First-principles data

Formula  Symmetry  System  Method  Remark  Result  experimental value
amorphous MgAl2O4 network  -  reaction Mg-O + H2O → Mg-OH + H-O of one molecule with one Mg-O bond, at a representative 2.2 Å Mg–O bond, with the attacked Mg coordinated by 5 O, and the leaving O by 2 Al and 2 Mg at 90°, 95° and 106° to that bond  r2SCAN+rVV10  a learned potential made the glass; other bonds change too  zero-point contribution to the precursor-state energy (referenced to the gas-phase molecule and pristine glass) 0.13 eV; zero-point energy correction to the transition-state energy relative to the free gas and the empty glass 0.09 eV; ΔE_ZPE for the reaction (starting from the free gas and the empty glass) 0.16 eV  -
gas-phase reaction Hf(NEt2)4 + H2S → Hf(NEt2)3(SH) + HNEt2  -  -  PBE0-D3(BJ)  not checked against measurements; the barrier from the reactants' complex may be much higher  ΔH^‡ at 298 K for one step, referenced to isolated reactants -7.7 kJ mol⁻¹; ΔS^‡ of the elementary step at 298 K and 1 bar, vs. separated reactants -177 J/(mol K)  -
electron-induced dipolar dissociation of gaseous NiOBr into Br⁻ and NiO⁺  -  -  ωB97M-V//ωB97X-D3(BJ)  not checked against measurements  0 K thermochemical limit for the reaction 8.78 eV  -
InGaZnO4  P2/m  W on In's site next to a vacancy of In, Ga and Zn ordered in rows, charge +2, spin 1, on the In site with 6 O at a mean 2.19 Å and the In site with 6 O at a mean 2.19 Å, about C2 symmetry, nucleus: In with 6 O at 2.13 to 2.21 Å, 2.19 Å from the atom with the most spin  HSE06  the isotropic part lacks core polarization  smallest-magnitude principal value of the ¹¹⁵In hyperfine tensor -101 MHz; principal ¹¹⁵In hyperfine coupling constant of intermediate magnitude -104 MHz; largest-magnitude principal component of the indium-115 hyperfine interaction -105 MHz  -
one vanadium atom on an unsupported 1T-phase ZrS2 monolayer with one sulfur vacancy on the upper side  -  -  RPBE on r2SCAN+rVV10 geometries  not checked against measurements; assumes that the spin changes freely  through-layer migration barrier for an atom landing on the upper face, relative to its landing site 1.53 eV; energy barrier for penetration through the sheet from below, measured from the landing site 2.34 eV  -
bare Rh(111)  -  Ti atom (bonded to 4 Cl, and to Rh of the surface) of intact adsorbed TiCl4, coverage 1.01 per nm²  r2SCAN on r2SCAN+rVV10 geometries  -  Q_Bader of Ti (ground state) 1.70 e; final-state partial charge on Ti from Bader analysis, including the charge of the core hole 1.36 e; Bader electrons gained by the adsorbate upon core-hole creation (overestimates the charge transfer) 1.19  -
N site occupied by O in a stack of amorphous ZrO2 between two TiN(001) contacts with an extra 5.2 O per nm²  -  4.3 angstrom beneath interface no. 1 within the electrode, bonding partners 6 Ti, 8.6×10¹³ per square centimetre  HSE06  one site in one model; not checked against measurements  E_f at the electrode's E_F (O2 and N2 molecule references) -1.44 eV  -
dissociative attachment process e + SbFCl → F + SbCl⁻ in the gas phase  -  -  r2SCAN-D4//ωB97X-D3(BJ)  not checked against measurements  0 K thermochemical limit for the reaction 2.93 eV  -
Hf0.5Zr0.5O2:Y (Pca2₁, 6.25% cation-site substitution, 1.56% of O sites vacant for charge balance)  -  (111) layer biaxially strained by -2%, one Hf15Zr15Y2O63 quasirandom cell, no configurational averaging  LDA  not checked against measurements  a-axis lattice parameter 5.156 Å; cell length b 4.981 Å; c-axis lattice constant 5.023 Å  -
clean (100) surface of TiN  -  reaction [C4H9S]* + Zr(NMe2)4 → NMe2* + [C4H9S]Zr(NMe2)3 (Zr(NMe2)4 = tetrakis(dimethylamido)zirconium) at a full inhibitor layer of butanethiol (bound by BuSH → C4H9S* + ½ H2; 5.6 per nm²), less one molecule per cell,, at a gas pressure of 10 Pa, in a 1.78 nm² simulation cell  transition-state theory on rev-vdW-DF2//r2SCAN+rVV10  not checked against measurements; a higher saddle may lie on the way; from a constrained structure, not a true saddle; the reference layer relaxed to a lower form; with estimated vibrations  log10 of the probability of reaction per gas-surface collision at 250 °C -40.4  -
the gas-phase dissociation MoOFCl → MoFCl + O  -  -  r2SCAN-D4//ωB97X-D3(BJ)  not checked against measurements  0 K bond dissociation energy 6.84 eV  -
cubic GaAs  #216  undissociated screw dislocation, Burgers vector 1/2⟨110⟩, line along ⟨110⟩, core structure: shuffle set, in the middle of a six-membered ring, dipole array with cores 20 Å apart  dielectric-dependent r2SCAN hybrid on r2SCAN geometries  the same calculation in r2SCAN missed its lab check  ΔE_core per unit dislocation length, referenced to the core configuration most stable in r2SCAN 0.038 eV/Å  -
amorphous Ta2O5 with 4.7 OH per nm²  -  reaction O-H* + Mo(cht)(CO)3 → O-Mo(CO)3(cht·H)* (Mo(cht)(CO)3 = tricarbonyl(cycloheptatriene)molybdenum), 1.27 nm² cell  ωB97M-V//r2SCAN+rVV10  r2SCAN+rVV10 missed its lab check on barriers; one patch of a glass that a learned potential made; the saddle may be that of another motion; the slab has a lower form  activation energy E_a referenced to the adsorbed state 1.62 eV; energy of the transition state with respect to the separated reactants 0.19 eV  -
the gas-phase reaction PhEt → cyclo[C(CHCH3)CHCHCHCHCH] + H  -  PhEt: ethylbenzene  r2SCAN+rVV10//PBE0-D3(BJ)  not checked against measurements  reaction enthalpy at 298 K 339.0 kJ mol⁻¹  -
gas-phase dissociation TaCl2(OMe)⁺ → TaCl2⁺ + OCH3  -  -  ωB97M-V//ωB97X-D3(BJ)  not checked against measurements  ΔE_diss(0 K) 5.88 eV  -
Si(100)-(2×1):H with one H per dimer Si atom  -  recoil ejection of SiH from the surface, kick 25° from the outward normal at a random open azimuth to the group SiH as a whole, which has 3 Si-Si bonds to the surface and whose Si lies 1.39 Å below the highest atom, 1.18 nm² cell at 0 K, one trajectory after a recoil of 9.44 eV  r2SCAN molecular dynamics  -  vertical displacement of SiH at 8.13 fs 0.57 Å; vertical displacement of SiH at 15.65 fs 1.03 Å; vertical displacement of SiH at 26.82 fs 1.56 Å; vertical displacement of SiH at 39.85 fs 2.02 Å; vertical displacement of SiH at 60.15 fs 2.51 Å; vertical displacement of SiH at 88.4 fs 3.00 Å  -
the gas-phase dissociative ionization e⁻ + GaMe2(NMe2) → GaMe(NMe2)⁺ + CH3 + 2 e⁻  -  -  ωB97M-V//ωB97X-D3(BJ)  not checked against measurements  0 K thermochemical limit for the reaction 9.38 eV  -
gaseous SiF(OMe)2⁻  -  singlet, anion of: fluorodimethoxosilicon  ωB97X-D3(BJ)  -  charge on the Si atom from Hirshfeld population analysis (HPA) -0.01 e; charge on the F atom from Hirshfeld population analysis (HPA) -0.30 e; lowest Hirshfeld charge on a single methoxo ligand -0.35 e; max. Hirshfeld charge per OMe ligand -0.34 e  -
ZnO (wurtzite), Mg content 16.7% of cation sites  -  (0001) film, +3% epitaxial strain, one Zn40Mg8O48 SQS supercell, single-domain state  r2SCAN  not checked against measurements  elastic stiffness coefficient c11 (Voigt notation) 196 GPa; elastic stiffness coefficient c12 (Voigt notation) 108 GPa; elastic stiffness coefficient c13 (Voigt notation) 101 GPa; elastic stiffness coefficient c33 (Voigt notation) 142 GPa; elastic stiffness coefficient c44 (Voigt notation) 48 GPa  -
otherwise H-covered 4H-SiC(11-20)  -  reaction SiH2Cl2(g) → SiH2Cl* + Cl* (dissociative adsorption; SiH2Cl goes to the C atom and Cl to the Si atom) at two bonded surface atoms (bare Si and bare C), 1.07 nm² cell  r2SCAN+rVV10  this method missed its lab check on barriers; no saddle was found; the barrier from the intact adsorbed state is unknown  barrier height with respect to the start of the path 0.00 eV  -
isolated neutral B–Os diatomic system  -  lowest-energy spin-unrestricted solution found  scalar-relativistic r2SCAN  -  ⟨S**2⟩ at r = 0.2 Å 0.75; ⟨S**2⟩ at r = 0.25 Å 0.75; ⟨S**2⟩ at r = 0.3 Å 0.75; ⟨S**2⟩ at r = 0.35 Å 0.75; ⟨S**2⟩ at r = 0.4 Å 0.75; ⟨S**2⟩ at r = 0.45 Å 0.75  -
gas-phase dissociative ionization e⁻ + CF3OCF=CF2 → CF2CFO + CF3⁺ + 2 e⁻  -  parent molecule: perfluoro(methyl vinyl ether)  PBE0-D3(BJ)//ωB97X-D3(BJ)  -  0 K thermochemical limit for the reaction 11.23 eV  -
electron attachment to an isolated AsH(NH2) molecule with dissociation into neutral AsH and the NH2⁻ anion  -  -  CCSD(T)//ωB97X-D3(BJ)  not checked against measurements  0 K thermochemical limit for the reaction 1.96 eV  -
bare (110) face of molybdenum  -  reaction hexyne → C6H9* + H* (by C-H scission; hexyne = 3-hexyne), 1.12 nm² supercell  r2SCAN+rVV10  -  Bader charge on the reacting Mo atom in the transition state 0.43 e; Bader charge on the reacting C atom in the transition state -0.07 e; Bader charge on the reacting H atom in the transition state -0.22 e  -
gas-phase dissociative electron attachment e⁻ + MoO2EtCl → MoO2Et⁻ (rearranged) + Cl  -  -  PBE0-D3(BJ)//ωB97X-D3(BJ)  not checked against measurements  0 K thermochemical limit for the reaction 1.68 eV  -
tetragonal MgGa  #88  -  r2SCAN  -  a-axis length 10.517 Å; c lattice constant 5.486 Å  a = 10.53, c = 5.53 Å (tI32)
AlHF adsorbed on Al-terminated RuAl(100)  -  -  optB88-vdW//rev-vdW-DF2  the same calculation in rev-vdW-DF2 missed its lab check  reaction energy for formation from Al(s) and HF(g) -2.31 eV  -
amorphous form of Ga2O3  -  O atom (bonded to 3 Ga; 3.24 Å from the defect) at interstitial H (charge -1; as a hydroxyl; nearest metals Ga at 2.6 Å, Ga at 2.6 Å, Ga at 2.8 Å, Ga at 2.8 Å and Ga at 2.9 Å)  r2SCAN  not checked against measurements; a learned potential made the glass; metals trap two of the electrons, and in HSE06 such forms are almost never as stable as charge +1; without the cell's charged background, about 0.2 eV higher per unit of positive charge; with the core hole its sign may differ  initial-state contribution to the O 1s binding energy shift from the average over O atoms in the defect-free film -0.18 eV; defect-induced initial-state shift in the O 1s binding energy of the same atom 0.03 eV  -
otherwise H-passivated Si(001)-2×1 surface  -  reaction GeCl2(g) → GeCl2* (addition to dangling bonds; the Ge atom bridges the two sites) at the two atoms of one dimer (bare Ge and bare Ge), 2.36 nm² surface cell  r2SCAN+rVV10  not checked against measurements; one of the step's bonds has already formed  adsorption energy before reaction (negative if bound) -1.24 eV  -
monoclinic HfO2  P21/c  interstitial Mo, net spin 0 μB at charge 0 and 1 μB at charge -1, in a metastable form at charge 0  HISS  -  total mass-weighted distortion ΔQ (0/-1) 6.01 amu^½ Å; maximum ionic displacement between the 0 and -1 charge states 0.46 Å  -
tetragonal WSi2  #139  brittle cleavage parallel to the (110) crystallographic plane, C11b, W–Si/W–Si cleavage, interplanar distance 2.27 Å at the cut  r2SCAN  -  energy per unit area to pull the two half-crystals rigidly apart by 1.05 Å 3.268 J m⁻²; energy per unit area to pull the two half-crystals rigidly apart by 1.4 Å 4.083 J m⁻²; energy per unit area to pull the two half-crystals rigidly apart by 1.9 Å 4.684 J m⁻²; energy per unit area to pull the two half-crystals rigidly apart by 2.6 Å 4.985 J m⁻²; energy per unit area to pull the two half-crystals rigidly apart by 3.6 Å 5.124 J m⁻²; energy per unit area to pull the two halves far apart without relaxation 5.174 J m⁻²  -
SiH2I adsorbed on Ru/Si-terminated CsCl-type RuSi(110) precovered with 6.2 CO per nm²  -  0.97 nm² cell  rev-vdW-DF2  -  total net Bader charge summed over the adsorbate atoms 0.08 e; adsorption-induced work function shift Δφ -0.08 eV; ω_max of the adsorbate (harmonic) 2092 cm-1  -